Computed values

Crystal, Symmetry, System, Method, Remark, Result
MoPt2-type VPt2(0 0 1) surface, -, 4.2 Å film, WC, doubtful: it includes the strain energy of another functional's geometry, surface energy σ 2.71 J m-2
HfZr2CN2, I4mm, -, DFT-PBE, -, average volume per atom 12.3 Å^3/atom
SnBiSbS4, -, 2D form, PBE+D3(BJ), doubtful, valence band maximum below the vacuum level 6.01 eV
In2SeS, P-3m1, "sheet, 1 layer", PBE+D3(BJ), -, directional harmonic mean hole mass ⟨1/mh*⟩⁻¹ 3.763 m_e
Ta3WMo2, Amm2, -, DFT-PBEsol, -, average volume per atom 16.4 Å^3/atom
SrCaOsH6(1 1 0) surface, F-43m, 7.8 Å film, PW91, -, calculated Eg 1.65 eV
ordered In0.5Ga0.5As, P3m1, "aluminum dopant on a gallium site, under -1.5% of biaxial strain in the (0001) plane, 1 in 9", DFT-PBE, -, "a-axis lattice constant 4.147 angstrom; c-axis lattice parameter 7.003 angstrom; doped-site bond distance d_avg, averaged over the 4 nearest neighbours 2.507 angstrom; relative change in mean atomic volume -0.035 %"
Ga5BP6, P3m1, -, DFT-r2SCAN, -, calculated widest band gap in the vicinity of the Fermi level 0.737 eV; calculated HOMO-LUMO energy gap ΔEHL 0.737 eV